Compound & Symmetry & System & Functional & Remark & Result \\
\hline
Ni6BSi2 & #189 & - & LDA & - & electronic density of states near the Fermi level (within about 0.2 eV) 0.438 states/eV per atom \\
CaCu5-type SrCu5 & - & +3% biaxial strain in the (0001) plane & r2SCAN & - & electronic density of states near the Fermi level (within about 0.2 eV) 0.410 states/eV per atom; elastic strain energy 10.75 meV/atom; mean in-plane stress σ∥ (positive = tensile) 3.392 GPa \\
Hf4Nb & P-3m1 & - & SCAN & - & electronic density of states near the Fermi level (within about 0.2 eV) 0.783 states/eV per atom \\
tin germanide Sn4Ge3 & #12 & - & PW91 & - & electronic density of states near the Fermi level (within about 0.2 eV) 0.467 states/eV per atom \\
palladium platinum silicide PdPtSi2 & #31 & +1% biaxial strain in the (001) plane & rSCAN & - & electronic density of states near the Fermi level (within about 0.2 eV) 0.241 states/eV per atom \\
CaCdSn2 & P4/mmm & +2.4% biaxial strain in the (001) plane, other dimensions held & PBE+SOC & - & electronic density of states near the Fermi level (within about 0.2 eV) 0.428 states/eV per atom \\
LaCu2 & P6/mmm & -0.5% biaxial strain in the (11-20) plane & PBE+D3 & - & electronic density of states near the Fermi level (within about 0.2 eV) 0.584 states/eV per atom; mean Fermi velocity ⟨vF⟩ 5.551 10⁵ m/s \\
Li-La compound Li3La & #225 & - & WC & - & electronic density of states near the Fermi level (within about 0.2 eV) 1.233 states/eV per atom; mean Fermi velocity ⟨vF⟩ 2.033 10⁵ m/s \\
AuSn2 & I4/mmm & -3.6% biaxial strain in the (001) plane & r2SCAN+rVV10 & doubtful: the k-mesh, or the interpolation on it, may be too coarse & electronic density of states near the Fermi level (within about 0.2 eV) 0.343 states/eV per atom; mean Fermi velocity ⟨vF⟩ 10.08 10⁵ m/s \\
Ru-Rh compound Ru7Rh3 & #156 & +2% biaxial strain in the (10-10) plane & PBEsol & - & electronic density of states near the Fermi level (within about 0.2 eV) 1.004 states/eV per atom; elastic strain energy 20.46 meV/atom; mean in-plane stress σ∥ (positive = tensile) 12.01 GPa \\
iron cobalt boride FeCoB2 & #26 & -3.6% biaxial strain in the (001) plane, other dimensions held & vdW-DF-C09 & - & electronic density of states near the Fermi level (within about 0.2 eV) 0.557 states/eV per atom; degree of spin polarisation around EF -53.59 %; largest on-site spin moment 0.914 μ_B \\
CeBC & #107 & - & LDA & - & electronic density of states near the Fermi level (within about 0.2 eV) 0.962 states/eV per atom; mean Fermi velocity ⟨vF⟩ 2.325 10⁵ m/s \\
tungsten vanadium sulfide WVS4 & #187 & -1% biaxial strain in the (0001) plane & SCAN & - & electronic density of states near the Fermi level (within about 0.2 eV) 0.133 states/eV per atom; degree of spin polarisation around EF -53.70 %; largest on-site spin moment 0.952 μ_B \\
Sn2S2SeTe & #156 & +2% biaxial strain in the (0001) plane, other dimensions held & PBE+D3(BJ) & - & electronic density of states near the Fermi level (within about 0.2 eV) 0.242 states/eV per atom; elastic strain energy 6.955 meV/atom; mean in-plane stress σ∥ (positive = tensile) 2.293 GPa \\
titanium molybdenum nitride TiMoN2 & #187 & -2.4% uniaxial strain along [1-100] & PBEsol & - & electronic density of states near the Fermi level (within about 0.2 eV) 0.554 states/eV per atom; mean Fermi velocity ⟨vF⟩ 2.544 10⁵ m/s \\
WMo2 & P-3m1 & -0.5% biaxial strain in the (0001) plane & SCAN & - & electronic density of states near the Fermi level (within about 0.2 eV) 0.495 states/eV per atom; mean Fermi velocity ⟨vF⟩ 8.236 10⁵ m/s; elastic strain energy 1.259 meV/atom; mean in-plane stress σ∥ (positive = tensile) -2.421 GPa \\